Computed values

Within RPBE//rev-vdW-DF2, Si$_{3}$H$_{8}$ on the Ni/Si-terminated (111) surface of NiSi at an initial CH$_{2}$CHCH$_{2}$ coverage of 1.7 nm⁻² (cell cross-section 1.16 nm^2) (remark: the same calculation in rev-vdW-DF2 missed its lab check on clean surfaces) is found to have a binding energy to the surface (negative if bound) of 0.32 eV. Ta(NMe2)5 adsorbed on a free monolayer of WS2 (intact molecule, surface coverage 0.72 nm^-2) was studied in HSE06-D3//r2SCAN+rVV10 (remark: not checked against measurements), where its ΔE$_{ads}$ (negative means binding) equals -1.18 eV. MoO$_{2}$I on a tetragonal MoSi$_{2}$(110) surface terminated by both Mo and Si atoms was studied in optB88-vdW//rev-vdW-DF2 (remark: the same calculation in rev-vdW-DF2 missed its lab check), where its binding energy to the surface (negative if bound) equals -4.87 eV and its energy of formation from Mo(s), HI(g), H$_{2}$O(g) and H$_{2}$(g) equals -3.43 eV. NO adsorbed on the hydroxylated ($\bar{1}$11) surface of monoclinic HfO$_{2}$ carrying 2.3 terminal OH, 2.3 bridging OH and 2.3 H$_{2}$O per nm² (intact molecule, surface coverage 0.76 nm^-2) was studied in HSE06-D3//r2SCAN+rVV10 (remark: not checked against measurements), where its ΔE$_{ads}$ (negative means binding) equals -0.39 eV. Al(C$_{2}$H$_{5}$)$_{3}$/Al$_{3}$Ta(110) (Al termination, CH$_{3}$ precoverage 7.2 nm⁻²) (cell cross-section 1.4 nm^2) was studied in optB88-vdW//rev-vdW-DF2 (remark: the same calculation in rev-vdW-DF2 missed its lab check on clean surfaces; it may split as it lands; the layer has a lower arrangement that the search missed), where its binding energy to the surface (negative if bound) equals -0.84 eV. Within rev-vdW-DF2//r2SCAN+rVV10, aniline adsorbed on α-quartz SiO2(0001) with 9.7 F per nm² (coverage 0.70 per nm², intact) (remark: not checked against measurements) is found to have a ΔE$_{ads}$ (negative means binding) of -0.50 eV. Within r2SCAN+rVV10, Hf(NEtMe)4 adsorbed on bare β-Si3N4(0001) (intact molecule, surface coverage 0.67 nm^-2) (remark: not checked against measurements; partly dissociated, with a bond stretched by over 18%; the surface is metastable, as it has a lower form) is found to have a ΔE$_{ads}$ (negative means binding) of -8.12 eV. CH$_{4}$(ads) on NbSi$_{2}$(10$\bar{1}$2) with Si termination and a precoverage of 15.6 Si/nm² (cell cross-section 1.53 nm^2) was studied in RPBE//rev-vdW-DF2 (remark: the same calculation in rev-vdW-DF2 missed its lab check on clean surfaces; an adsorbed state may be short-lived; the layer has a lower arrangement that the search missed; the layer is metastable), where its binding energy to the surface (negative if bound) equals 0.11 eV and its coverage-induced change in adsorption energy from the clean surface (positive if weaker) equals 0.06 eV. F adatom on Al-terminated NiAl(100) was studied in optB88-vdW//rev-vdW-DF2 (remark: the same calculation in rev-vdW-DF2 missed its lab check), where its binding energy to the surface (negative if bound) equals -6.06 eV and its formation energy relative to HF(g) and H$_{2}$(g) equals -2.27 eV. CH$_{3}$CH$_{2}$I on Rh(111) with 9.9 preadsorbed F atoms per nm² (cell cross-section 1.01 nm^2) was studied in RPBE//rev-vdW-DF2 (remark: the same calculation in rev-vdW-DF2 missed its lab check on clean surfaces), where its binding energy to the surface (negative if bound) equals -0.53 eV and its coverage-induced change in adsorption energy from the clean surface (positive if weaker) equals -0.21 eV. Within rev-vdW-DF2//r2SCAN+rVV10, Ti(OiPr)4 adsorbed on bare In0.5Ga0.5As(110) (intact molecule, surface coverage 0.51 nm^-2) (remark: the same calculation in r2SCAN+rVV10 missed its lab check; the alloy is an ordered stand-in) is found to have a ΔE$_{ads}$ (negative means binding) of -1.38 eV. pyridine adsorbed on Cu(100), with half a layer of Cl in fourfold hollows (c(2×2)) (intact molecule, surface coverage 0.99 nm^-2) was studied in r2SCAN+rVV10 (remark: not checked against measurements), where its ΔE$_{ads}$ (negative means binding) equals -0.36 eV. Within RPBE-D3//r2SCAN+rVV10, Si$_{2}$Cl$_{6}$ adsorbed on Ge(100)-(2×1) with one OH and one H per dimer, all OH on the same side of the row (intact molecule, surface coverage 0.78 nm^-2) (remark: not checked against measurements; partly dissociated, with a bond stretched by over 18%) is found to have a ΔE$_{ads}$ (negative means binding) of -0.48 eV. adsorbed CpHf(NMe2)3 on an adsorbate-free Al(111) surface (intact molecule, surface coverage 0.91 nm^-2) was studied in rev-vdW-DF2 (remark: the same calculation in r2SCAN+rVV10 missed its lab check), where its ΔE$_{ads}$ (negative means binding) equals -0.93 eV. Si$_{3}$H$_{8}$ on Ni-terminated δ-Ni$_{2}$Si(100) (b < a < c setting) with 2.9 PF$_{3}$ nm⁻² preadsorbed (cell cross-section 1.05 nm^2) was studied in optB88-vdW//rev-vdW-DF2 (remark: the same calculation in rev-vdW-DF2 missed its lab check on clean surfaces; the layer rearranges into a higher form than its reference, and a lower one may exist; an adsorbate has partly split; it may split as it lands), where its binding energy to the surface (negative if bound) equals -2.90 eV and its coverage-induced change in adsorption energy from the clean surface (positive if weaker) equals 0.32 eV. RuF5 adsorbed on Ru/Si-terminated CsCl-type RuSi(110) precovered with 7.2 CH3 per nm² (cell cross-section 0.97 nm^2) was studied in optB88-vdW//rev-vdW-DF2 (remark: the same calculation in rev-vdW-DF2 missed its lab check on clean surfaces; the surface itself rearranges; the layer rearranges into a higher form than its reference, and a lower one may exist), where its binding energy to the surface (negative if bound) equals -2.96 eV. BCl$_{3}$ on GaAs(100)-(2×2) whose top layer is As dimers, each capped by one H (intact molecule, surface coverage 0.78 nm^-2) was studied in HSE06-D3//r2SCAN+rVV10 (remark: not checked against measurements), where its ΔE$_{ads}$ (negative means binding) equals -0.97 eV. Zr(NMe2)4 adsorbed on hydroxylated bixbyite In2O3(111), with 3.4 bridging OH per nm² (intact molecule, surface coverage 0.56 nm^-2) was studied in rev-vdW-DF2//r2SCAN+rVV10 (remark: not checked against measurements; at best metastable, as a reacted form is lower in r2SCAN+rVV10; a bond of the surface opens), where its ΔE$_{ads}$ (negative means binding) equals -1.62 eV. Within RPBE//rev-vdW-DF2, Mo(PhEt)2 adsorbed on Mo(321) precovered with 7.8 O per nm² (1.67 nm² cell, PhEt: ethylbenzene) (remark: the same calculation in rev-vdW-DF2 missed its lab check on clean surfaces; a pose with a barely broken bond is lower; an adsorbate's ring lies on the surface, and has nearly left its metal; an adsorbed state may be short-lived) is found to have a binding energy to the surface (negative if bound) of 0.68 eV. Within RPBE-D3//r2SCAN+rVV10, GeH$_{4}$ on the fully Si–CH$_{3}$ terminated Si(111) surface (intact molecule, surface coverage 0.87 nm^-2) (remark: not checked against measurements) is found to have a ΔE$_{ads}$ (negative means binding) of -0.15 eV. Within RPBE//rev-vdW-DF2, Ir(acac)3* on Ir(211) with 2.2 Si* per nm² (1.82 nm² cell, acac: acetylacetonate) (remark: the same calculation in rev-vdW-DF2 missed its lab check on clean surfaces) is found to have a binding energy to the surface (negative if bound) of 0.32 eV and a coverage-induced change in adsorption energy from the clean surface (positive if weaker) of 0.66 eV. Within RPBE//rev-vdW-DF2, SiH$_{3}$CH$_{3}$ on Co/Si-terminated CoSi(100) + 1.3 iPr-amd/nm² precoverage (1.56 nm² cell, iPr-amd: N,N'-diisopropylacetamidinate) (remark: the same calculation in rev-vdW-DF2 missed its lab check on clean surfaces; it may split as it lands) is found to have a binding energy to the surface (negative if bound) of -0.02 eV. CH$_{3}$I adsorbed on the Pt(111) surface was studied in optB88-vdW//rev-vdW-DF2 (remark: the same calculation in rev-vdW-DF2 missed its lab check), where its binding energy to the surface (negative if bound) equals -1.07 eV and its formation energy relative to CH$_{4}$(g), HI(g) and H$_{2}$(g) equals -0.44 eV. Within rev-vdW-DF2, NF$_{3}$ on an otherwise clean Ni(111) surface (intact molecule, surface coverage 1.20 nm^-2) (remark: the same calculation in r2SCAN+rVV10 missed its lab check; at best metastable, as a reacted form is lower in r2SCAN+rVV10) is found to have a ΔE$_{ads}$ (negative means binding) of -0.31 eV. ScCp3 adsorbed on Al/Sc-terminated Al3Sc(111) precovered with 3.4 C2H5 per nm² (cell cross-section 2.03 nm^2) was studied in rev-vdW-DF2 (remark: this method missed its lab check on clean surfaces; the layer rearranges into a higher form than its reference, and a lower one may exist), where its binding energy to the surface (negative if bound) equals -0.89 eV and its coverage-induced change in adsorption energy from the clean surface (positive if weaker) equals 0.58 eV. Within RPBE//rev-vdW-DF2, the Si$_{3}$H$_{8}$ adsorbate on the Si termination of TiSi$_{2}$(111) (C54 structure) with an existing iodine adlayer of 5.9 atoms nm⁻² (cell cross-section 1.36 nm^2) (remark: the same calculation in rev-vdW-DF2 missed its lab check on clean surfaces; it may split as it lands; the layer has a lower arrangement that the search missed) is found to have a binding energy to the surface (negative if bound) of 0.46 eV. CH$_{3}$CHCH$_{2}$ on Si-terminated IrSi(011) (cell axes b < a < c) pre-covered with 15.3 Si/nm² (cell cross-section 1.57 nm^2) was studied in RPBE//rev-vdW-DF2 (remark: the same calculation in rev-vdW-DF2 missed its lab check on clean surfaces; the surface itself rearranges; the layer is metastable), where its binding energy to the surface (negative if bound) equals -1.02 eV and its coverage-induced change in adsorption energy from the clean surface (positive if weaker) equals -0.77 eV. H$_{2}$(ads) on NiSi$_{2}$(111) with Si termination and a precoverage of 13.0 Si/nm² (cell cross-section 1.15 nm^2) was studied in RPBE//rev-vdW-DF2 (remark: the same calculation in rev-vdW-DF2 missed its lab check on clean surfaces), where its binding energy to the surface (negative if bound) equals 0.02 eV and its coverage-induced change in adsorption energy from the clean surface (positive if weaker) equals 0.00 eV. Al(N(CH3)2)2(acac) adsorbed on Al/Ru-terminated RuAl(110) (acac: acetylacetonate) was studied in rev-vdW-DF2 (remark: this method missed its lab check), where its binding energy to the surface (negative if bound) equals -2.96 eV and its ΔE$_{f}$ (vs. Al(s), CH$_{4}$(g), H$_{2}$O(g), NH$_{3}$(g), H$_{2}$(g)) equals 3.84 eV. IrCl(CO)$_{3}$ on the Al/Ir-terminated (110) surface of IrAl at an initial CH$_{3}$CH(CH$_{2}$)CH$_{3}$ coverage of 2.0 nm⁻² (cell cross-section 1.02 nm^2) was studied in rev-vdW-DF2 (remark: this method missed its lab check on clean surfaces; a bond is so stretched that an adsorbate may be little more than its pieces; an adsorbed state may be short-lived; it may split as it lands), where its binding energy to the surface (negative if bound) equals -3.55 eV. Within ωB97M-V//r2SCAN+rVV10, CO on clean α-Al$_{2}$O$_{3}$(1$\bar{1}$02) (intact molecule, surface coverage 0.82 nm^-2) is found to have a ΔE$_{ads}$ (negative means binding) of -0.62 eV. Within optB88-vdW//rev-vdW-DF2, CH$_{2}$CCHNH$_{2}$* on Al/Cu-terminated θ-CuAl$_{2}$(101) (remark: the same calculation in rev-vdW-DF2 missed its lab check) is found to have a binding energy to the surface (negative if bound) of -2.18 eV and a formation energy relative to CH$_{4}$(g), NH$_{3}$(g) and H$_{2}$(g) of 3.15 eV.